DFT results

ordered Al0.5Ga0.5SF in No. 6
functional: HSE06+D3
energy of mixing from GaSF and AlSF in the P3m1 structure: 0.270 meV/atom